Calculated properties

formula, space group, system, functional, remark, result
NH4⁺-assisted cleavage by F⁻ of the Ge–Si bond in a Ge(SiH3)3-SiH3 cluster representing SiGe in water, -, "extra explicit H2O: 3, etchant: 1 mol/L, preassociated, pathway: direct, no adduct", B3LYP-D4/C-PCM, this method missed its lab check; a lower path may exist; ωB97M-V's barriers for Ge and SiGe are far above those from measured etch rates, Gibbs energy rise at 25 °C (between the two points that set ωB97M-V's barrier) 201.9 kJ/mol
amorphous InZnO_x (In/Zn = 1/5), -, "O atom (bonded to 1 In and 3 Zn at 1.96 to 2.22 Å), melt-quench model no. 6, without defects", LAK on r2SCAN geometries, such values missed their lab check; a learned potential made the glass, quadrupole coupling C_Q of ¹⁷O 2.73 MHz
cubic diamond (C), -, "pair made of Si on a lattice site and a C interstitial (Si_{C}–C_{i}), +1 charge state, S = 1/2, symmetry close to Cs", HSE, -, net spin on all the C atoms 0.97 electrons; net spin on all the Si atoms 0.03 electrons
rutile GeO2, P42/mnm, "Tc substituting for Ge (TcGe), charge +1, spin 1, about C2h symmetry, nucleus: Ge with 6 O at 1.85 to 1.91 Å, 3.48 Å from the atom with the most spin, mean of 4 alike", r2SCAN on HSE06 geometries, the ground state is unsure, quadrupole coupling eQVzz/h of ⁷³Ge 14.2 MHz; net spin on the atom (in its Voronoi cell) 0.004 electrons
W on Ga's site with added H near the interface of amorphous HfO2 on amorphous InGaZnO4, -, 1.4 Å into the amorphous InGaZnO4 from interface 1, HSE, one site in one model; includes a wider rearrangement of the stack; not checked against measurements, binding energy (positive if bound) relative to a free H atom (charge +3 before and after) 2.03 eV; binding energy (positive if bound) relative to a free H atom (charge +2 before and after) 2.95 eV
the first transition state in the aqueous cleavage of the Si-O bond of Si(OH)3-OB(OH)2 (a cluster model of borosilicate glass) by F⁻ with NH4⁺, -, "3 further explicit waters, etchant at 1 mol/L, its parts already together, associative path; at this point: Si-F forms", ωB97M-V/SMD//B3LYP-D4, -, Si-O Wiberg bond order (bond to the leaving group) 0.69; intrinsic atomic orbital charge on the central Si 1.92 e; intrinsic atomic orbital charge on the leaving O -0.88 e; Si-F Wiberg bond order (forming bond) 0.20
RuTi, Pm-3m, "vacancy-mediated Fe diffusion, substitutional on the Ti site, paired with V_Ti", optB86b-vdW on r2SCAN geometries, the same calculation in r2SCAN missed its lab check; an upper bound, activation energy of diffusion at a fixed vacancy concentration 2.76 eV
the reaction RuCl2(CO)3* → RuCl2(CO)2* + CO* on Ru(0001) precovered with 15.7 Zn per nm², -, 1.02 nm² cell, harmonic transition-state theory on RPBE//rev-vdW-DF2, "it may split as it lands; may be too fast, as any rise to the separated fragments isn't counted", log10 of the forward rate constant in s⁻¹ (200 °C) -1.9; log10 of the forward rate constant in s⁻¹ (300 °C) 0.7; log10 of the forward rate constant in s⁻¹ (400 °C) 2.6